First-principles data

crystal & space group & case & theory & remark & result \\
\hline
AlCTa$_2$ MAX phase & - & -1% biaxial strain in the (11-20) plane & HSE06 hybrid DFT & - & N(E) within ~0.2 eV of E$_F$ 0.278 states/eV per atom; strain energy 3.824 meV/atom; mean in-plane stress (negative in compression) -4.173 GPa \\
PdNi2Ga & P4/mmm & -1.6% biaxial strain in the (110) plane & MS-PBEl & - & N(E) within ~0.2 eV of E$_F$ 0.514 states/eV per atom; ⟨v$_F$⟩ 3.355 10⁵ m/s; spin polarization near E$_F$ -58.42 %; max. atomic spin moment m$_s$ 0.484 Bohr magnetons; strain energy 7.121 meV/atom; mean in-plane stress (negative in compression) -5.571 GPa \\
BaC$_2$Fe$_2$ & #139 & -3% biaxial strain in the (001) plane & SOGGA & - & N(E) within ~0.2 eV of E$_F$ 0.887 states/eV per atom; strain energy 26.10 meV/atom; mean in-plane stress (negative in compression) -9.815 GPa \\
BaO$_2$Y$_2$ & #139 & - & LAK & - & N(E) within ~0.2 eV of E$_F$ 0.446 states/eV per atom \\
CuNi$_4$Ta & #216 & - & HISS+SOC & - & N(E) within ~0.2 eV of E$_F$ 0.434 states/eV per atom \\
L12 CrNi$_3$ & - & -1% uniaxial strain along [001] & r2SCAN meta-GGA & - & N(E) within ~0.2 eV of E$_F$ 1.063 states/eV per atom; ⟨v$_F$⟩ 2.151 10⁵ m/s; spin polarization near E$_F$ 79.86 %; max. atomic spin moment m$_s$ 2.659 Bohr magnetons; strain energy 0.403 meV/atom; uniaxial stress (tension positive) -1.387 GPa \\
Mo$_2$NiRu & #65 & - & revTPSS & - & N(E) within ~0.2 eV of E$_F$ 0.721 states/eV per atom; ⟨v$_F$⟩ 4.351 10⁵ m/s; energy relative to the P4/mmm phase 53.37 meV/atom \\
Cu$_8$Ga & #139 & on the lattice of Pd8Ga & DFT (PBEsol) & doubtful & N(E) within ~0.2 eV of E$_F$ 0.371 states/eV per atom \\
Co$_2$HfSi$_2$ & #139 & at 2 GPa & DFT (PBEsol) & - & N(E) within ~0.2 eV of E$_F$ 0.497 states/eV per atom; arithmetic mean of the Voigt and Reuss shear moduli 117.9 GPa; VRH Young's modulus 299.2 GPa; C11 338.5 GPa; C12 149.4 GPa; C13 149.3 GPa \\
BCTaV & #187 & on the lattice of VTaCN & DFT (PBEsol) & - & N(E) within ~0.2 eV of E$_F$ 0.315 states/eV per atom; ⟨v$_F$⟩ 4.672 10⁵ m/s; polarization-averaged intraband plasma energy 4.245 eV; ħω_p,ab 3.623 eV; ħω_p,c 5.274 eV; orientationally averaged ρλ figure of merit 13.93 10⁻¹⁶ Ω m² \\
AgPdSn$_2$ & #123 & on the lattice of AgInSn2 & r2SCAN meta-GGA & - & N(E) within ~0.2 eV of E$_F$ 0.442 states/eV per atom; ⟨v$_F$⟩ 7.130 10⁵ m/s \\
AlPt$_3$ & #221 & +0.8% biaxial strain in the (110) plane & r2SCAN meta-GGA & - & N(E) within ~0.2 eV of E$_F$ 0.659 states/eV per atom; ⟨v$_F$⟩ 3.997 10⁵ m/s; strain energy 2.461 meV/atom; mean in-plane stress (negative in compression) 3.321 GPa \\
C$_3$Mo$_4$V$_2$ & #157 & - & HSE06 hybrid DFT & - & N(E) within ~0.2 eV of E$_F$ 0.372 states/eV per atom; arithmetic mean of the Voigt and Reuss shear moduli 169.2 GPa; VRH Young's modulus 424.4 GPa; C11 555.7 GPa; C12 133.3 GPa; C13 174.2 GPa \\
V2CGe & R3m & - & r2SCAN+SOC & - & N(E) within ~0.2 eV of E$_F$ 0.643 states/eV per atom; ⟨v$_F$⟩ 2.927 10⁵ m/s \\
CuO & R3m & - & r2SCAN meta-GGA & - & N(E) within ~0.2 eV of E$_F$ 1.148 states/eV per atom \\
BaCuGaPd & #160 & - & HSE06 hybrid DFT & - & N(E) within ~0.2 eV of E$_F$ 0.542 states/eV per atom; ⟨v$_F$⟩ 5.942 10⁵ m/s \\
GePtTi & #187 & - & TPSS & - & N(E) within ~0.2 eV of E$_F$ 0.472 states/eV per atom; ⟨v$_F$⟩ 2.945 10⁵ m/s \\
TiNb2Ta2N5 & P3m1 & - & vdW-DF3-opt2 & - & N(E) within ~0.2 eV of E$_F$ 0.297 states/eV per atom \\
AlPt$_2$Sr & #166 & - & DFT-LDA & - & N(E) within ~0.2 eV of E$_F$ 0.363 states/eV per atom; ⟨v$_F$⟩ 6.204 10⁵ m/s \\
Ge$_2$LaPdSi & #107 & +2% biaxial strain in the (100) plane & OFR2 & - & N(E) within ~0.2 eV of E$_F$ 0.256 states/eV per atom; mean in-plane stress (negative in compression) 2.517 GPa \\
InGaSbP & P4/nmm & - & DFT (PBEsol) & doubtful & N(E) within ~0.2 eV of E$_F$ 0.338 states/eV per atom \\
CaGePtSi$_2$ & #107 & - & HSE06 hybrid DFT & - & N(E) within ~0.2 eV of E$_F$ 0.235 states/eV per atom \\
MoPd & #51 & - & DFT-LDA & - & N(E) within ~0.2 eV of E$_F$ 0.802 states/eV per atom; ⟨v$_F$⟩ 3.702 10⁵ m/s \\
AlCu$_2$Ti$_3$ & #123 & - & r2SCAN meta-GGA & - & N(E) within ~0.2 eV of E$_F$ 0.991 states/eV per atom; polarization-averaged intraband plasma energy 4.276 eV; ħω_p,ab 4.666 eV; ħω_p,c 3.362 eV; orientationally averaged ρλ figure of merit 9.821 10⁻¹⁶ Ω m²; basal-plane ρλ 7.681 10⁻¹⁶ Ω m² \\
Cu$_3$Zn & #187 & - & r2SCAN meta-GGA & - & N(E) within ~0.2 eV of E$_F$ 0.292 states/eV per atom; ⟨v$_F$⟩ 10.09 10⁵ m/s; polarization-averaged intraband plasma energy 8.453 eV; ħω_p,ab 8.244 eV; ħω_p,c 8.856 eV; orientationally averaged ρλ figure of merit 7.437 10⁻¹⁶ Ω m² \\
MoNbTiZn & #99 & -3% uniaxial strain along [001], other dimensions held & DFT (PBEsol) & - & N(E) within ~0.2 eV of E$_F$ 0.782 states/eV per atom; ⟨v$_F$⟩ 3.020 10⁵ m/s; strain energy 10.72 meV/atom; uniaxial stress (tension positive) -7.855 GPa \\
CLa$_2$RhZn & #123 & - & HSE06 hybrid DFT & - & N(E) within ~0.2 eV of E$_F$ 0.527 states/eV per atom; arithmetic mean of the Voigt and Reuss shear moduli 40.94 GPa; VRH Young's modulus 106.7 GPa; C11 155.2 GPa; C12 36.26 GPa; C13 40.95 GPa \\
CuSn$_3$Sr & #107 & on the lattice of SrCuGe3 & HSE06 hybrid DFT & - & N(E) within ~0.2 eV of E$_F$ 0.173 states/eV per atom \\
ordered Hf$_{0.5}$Zr$_{0.5}$Se$_{1.5}$Te$_{0.5}$ & #156 & -2.25% uniaxial strain along [1-100] & SCAN & - & N(E) within ~0.2 eV of E$_F$ 0.164 states/eV per atom \\
Nb$_2$Pd & #69 & +0.5% biaxial strain in the (100) plane & r2SCAN meta-GGA & - & N(E) within ~0.2 eV of E$_F$ 0.690 states/eV per atom; ⟨v$_F$⟩ 5.251 10⁵ m/s; strain energy 0.469 meV/atom; mean in-plane stress (negative in compression) 0.855 GPa \\
InMg$_2$NbRh$_4$ & #123 & - & WC & doubtful: the average over energy may be far from the value at the Fermi level itself, and can even change the other way & N(E) within ~0.2 eV of E$_F$ 0.279 states/eV per atom \\
C15 Co$_2$La & #227 & - & HSE06 hybrid DFT & - & N(E) within ~0.2 eV of E$_F$ 0.829 states/eV per atom; spin polarization near E$_F$ -62.75 %; max. atomic spin moment m$_s$ 1.568 Bohr magnetons \\